MgCaB$_{12}$ in P4/mmm by DFT (r2SCAN) → energy above hull 64 meV/atom, cohesive energy 5.83 eV/atom, density 2.31 g/cm³